Calculated properties

- SiP2O7 (P63/m), Al_Si: HSE06 (remark: further charges may be stable) acceptor ionization energy (-/0) 0.84 eV, (-/0) CTL below the CBM 7.35 eV
- inverse spinel NiAl2O4 (P4122), (100) surface, outermost layer a half-occupied layer of Ni2O4, subsurface NiAl3O4: r²SCAN+U occupied surface-state level above the bulk VBM 0.36 eV, unoccupied surface-state position below the conduction band edge 1.86 eV, mean tensile surface stress (τ11 + τ22)/2 1.7 N/m
- AuGaS2 (Cc), Ga on S's site, site 4a at 0.17 0.38 0.18: r²SCAN with HSE06 band edges (remark: further charges may be stable) zero-phonon line for electron capture in charge state 0 1.18 eV, Franck–Condon shift for electron capture at charge 0 0.48 eV, average phonon energy ⟨ħω⟩ for electron trapping at a defect of charge 0 15 meV, lower bound on the Huang–Rhys factor S for electron capture in charge state 0 31.2, classical electron capture barrier for charge state 0 0.25 eV, Eem (radiative e⁻ capture, initial charge 0) 0.70 eV
- Ca2GaNbO6 (C2/m), (110) surface, outermost layer a half-occupied layer of Ga, subsurface O, from the bulk band edges: r2SCAN electron affinity χ 1.9 eV
- NiSi2 (Fm-3m), dilute P solute: r2SCAN (remark: it replaces Si) ΔH_sol at saturation 0.83 eV, solute misfit volume 2.0 Å³ per solute atom
- InGaZnO4 (P2/m), F on O's site next to Sn on In's site, an ordered alloy: r2SCAN (remark: at or just beyond a band edge in HSE06) (0/2+) CTL above the VBM 2.23 eV
- rutile TiO2, migration of the chlorine interstitial, -1 charge state: HSE06 (remark: r2SCAN's barrier changed by +0.42 eV from the smaller supercell to the larger, so it may not be converged in the cell's size; In r2SCAN another form that isn't compact lies up to 0.5 eV below the one that the barrier counts from; r2SCAN's value in the smaller cell, where this and the later corrections are taken, differs from the larger cell's by 0.29 eV; this method missed its lab check) migration energy Em for 3D transport 1.44 eV
- ordered Sc0.125Al0.875N (Cm), C_N, crystallographic site 4b, atomic coordinates (0.03, 0.26, 0.18): r²SCAN with HSE06 band edges (remark: further charges may be stable) (+/3+) CTL above the VBM 0.82 eV, (+/3+) CTL below the CBM 4.52 eV, (0/+) CTL above the VBM 0.84 eV, donor ionization energy (0/+) 4.51 eV, acceptor ionization energy (-/0) 2.62 eV, (-/0) CTL below the CBM 2.72 eV
- Ba2Sc2(B2O5)(BO3)2 (C2/c), V_O, 8f site at (0.01, 0.22, 1.0), most favorable growth conditions for the defect: r²SCAN with HSE06 band edges (remark: further charges may be stable) defect formation energy with EF halfway between the VBM and CBM 0.45 eV
- PbZr0.75Hf0.25O3 (Pbam), random alloy: r2SCAN ΔH_mix 0.2 meV atom⁻¹, ΔH_mix/[x(1 − x)] 0.005 eV per shared site, crystal density 8.55 g/cm3, volume expansion relative to Vegard's rule 0.0 %
- AgCuHgGeTe4 (I-4), (001) surface, outermost layer a half-occupied layer of Te, subsurface HgGe: r²SCAN+rVV10 work function φ 4.8 eV
- Ag2ZnSiTe4 (I-4), Co_Zn: r²SCAN+rVV10 with HSE06 band edges spectral width of the emission at room temperature (h⁺ capture, initial q = -1) 0.19 eV
- EuNiGe2 (Cmcm), (001) surface, ending in EuNiGe2 over EuNiGe2: r2SCAN surface energy γ 1.1 J/m2
- BiAsSe3 (R3m), (0001) surface, outermost layer Se, subsurface As, from the bulk band edges: HSE06 ionisation energy 5.7 eV
- scheelite-type LaAsO4, V_As: HSE06 (2+/3+) CTL above the VBM 0.94 eV, (2+/3+) CTL below the CBM 5.34 eV, (+/2+) CTL above the VBM 1.90 eV, (+/2+) CTL below the CBM 4.37 eV, (0/+) CTL above the VBM 2.77 eV, donor ionization energy (0/+) 3.50 eV
- CuMg3O4 (Cmmm), neutral Cu vacancy, Cu-rich: r2SCAN E_f (unrelaxed) 2.99 eV, Δμ_tot 0.8 μ_B